formula & symmetry & theory & result \\
\hline
Zn$_{3}$Cu$_{2}$Rh & Cmmm & r²SCAN & absorption of a small sphere in water (400 to 700 nm) 23 μm²/μm³; absorption of a small sphere in water (700 to 1350 nm) 3.8 μm²/μm³ \\
RbHgI$_{3}$·H$_{2}$O & Cc & r2SCAN+rVV10 & electrons per atom (filled shells, H 1s) 0.4; band centre from the valence band top (filled shells, H 1s) -7.60 eV; electrons per atom (filled shells, I 5p) 5.5; band centre from the valence band top (filled shells, I 5p) -1.18 eV \\
KCuCrF6 & Pnma & r2SCAN+U & electrons per atom (filled shells, K 3p) 6.0; band centre from the valence band top (filled shells, K 3p) -11.35 eV; electrons per atom (filled shells, Cu 3d) 9.1; band centre from the valence band top (filled shells, Cu 3d) -3.60 eV; electrons per atom (filled shells, Cr 3d) 3.9; band centre from the valence band top (filled shells, Cr 3d) -2.13 eV \\
MgICl & P2$_{1}$/m & r2SCAN+rVV10 shifted to the HSE06 gap & refractive index at 589 nm (at 21° from a) 1.91; refractive index at 589 nm (at 27° from c) 1.91; refractive index at 589 nm (along b) 1.95 \\
AlCuNiHf & P-3m1 & r²SCAN & quadrupole coupling size (Ni) 1.19 MHz; highest NQR line (Ni) 0.596 MHz; field gradient Vzz (Cu) -1.31 ×10²¹ V/m²; field gradient's asymmetry (Cu) 0.00; quadrupole coupling size (Cu) 6.95 MHz; highest NQR line (Cu) 3.47 MHz \\
Th$_{3}$P$_{4}$ & I-43d & r²SCAN & mean electron effective mass 0.35 m_e \\
Al$_{2}$Cu$_{8}$Ge & C2/m & r²SCAN & formation energy -0.11 eV/atom \\
CoY$_{2}$Si$_{3}$ & P6/mmm & r²SCAN & plasma frequency 3.19 eV; rms Fermi velocity 3.93 ×10⁵ m/s; resistivity times mean free path 20.2 ×10⁻¹⁶ Ω m²; lowest plasma frequency 3.01 eV; highest plasma frequency 3.52 eV; resistivity times mean free path along best axis 15.7 ×10⁻¹⁶ Ω m² \\
Y$_{5}$Si$_{4}$ & Pnma & r²SCAN & log moment slope with log volume 0.63; hydrostatic bulk modulus 77.3 GPa \\
Al$_{4}$Pt$_{3}$RuY$_{2}$ & P-4m2 & r²SCAN & plasma frequency 4.16 eV; rms Fermi velocity 4.99 ×10⁵ m/s; resistivity times mean free path 15.3 ×10⁻¹⁶ Ω m²; lowest plasma frequency 3.48 eV; highest plasma frequency 4.46 eV; resistivity times mean free path along best axis 12.9 ×10⁻¹⁶ Ω m² \\
Cu$_{2}$La$_{2}$Ge$_{3}$ & Cmcm & r²SCAN & permittivity at 633 nm (ε1) 7.9; permittivity at 633 nm (ε2) 25 \\
PdCuS$_{2}$ & Pmna & r²SCAN & permittivity at 633 nm (ε1) 7.5; permittivity at 633 nm (ε2) 11 \\